Calculated properties

Calculations on a neutral Ge-on-C antisite (next to 4 Si) in ordered Ge0.5Si0.5C (P3m1) (32-atom supercell) with GGA-PBEsol yield a mean outward shift of the defect site's first shell of neighbours of 0.235 Å and a largest shift of a host atom of 0.311 Å.

With DFT-LDA, we obtain for a (100)-oriented surface of ordered Ge0.2Si0.8 (C2/m) (H-terminated 11.3 Å slab) an ionization energy of 4.80 eV.

With r²SCAN, we obtain for the neutral C vacancy (4-fold site) in C1 Ge2 Si3 (P3m1) (36-atom supercell, referenced to the pure elements) (remark: doubtful: it includes the strain energy of another functional's geometry) a formation energy of -1.23 eV.

Calculations on a (010)-oriented surface of Ga1 Nb1 O4 (Cmmm) (6.7-Å-thick slab) with RPBE yield a computed band gap of 2.87 eV.

Calculations on Cs2PdHgICl5 (I4mm) with GGA-PBE yield an electron effective mass of 0.84 electron masses.

Calculations on Zn substituting for Co in TiMoCo (Ima2) (1 in 8) with GGA-PBEsol yield a lattice constant a of 4.795 Å, a lattice constant b of 5.861 Å, a lattice constant c of 5.928 Å, a mean distance from the doped site to its 10 nearest neighbours of 2.546 Å and a change in volume per atom of 1.173 %.

With AM05, we obtain for a (100)-oriented surface of Au1 In4 (C2/m) (6.0-Å-thick slab) (remark: doubtful: it includes the strain energy of another functional's geometry) a surface energy of 0.53 J/m².

With SCAN, we obtain for a neutral N vacancy (next to 4 Ga and 2 Sc) in Sc3GaN4 (P4/mmm) (32-atom cell, from the pure elements) (remark: doubtful: it includes the strain energy of another functional's geometry) a formation energy of 2.35 eV.

Calculations on the neutral N vacancy (site 7 of 8) in Al3 B5 N8 (Cm) (32-atom supercell) with r²SCAN (remark: doubtful) yield a computed widest gap near the Fermi level of 1.518 eV.

Calculations on the neutral Se vacancy (site 2 of 3) in Nb1 Se3 Te1 W1 (P3m1) (24-atom supercell, referenced to the pure elements) with PET-MAD-S 1.6 (machine-learned potential) (remark: doubtful: it includes the strain energy of another functional's geometry) yield a formation energy of 2.88 eV.

Calculations on the (100) surface of matlockite PbFCl (P4/nmm) (10.0 Å film) with DFT-LDA yield a mean distance to the nearest neighbour of 2.563 Å, a distance between the film's outermost nuclei of 7.989 Å and a shortest distance between two atoms of 2.280 Å.

With PBE0@PBE, we obtain for Ga1 O3 Y1 (R3c) a computed band gap of 5.74 eV.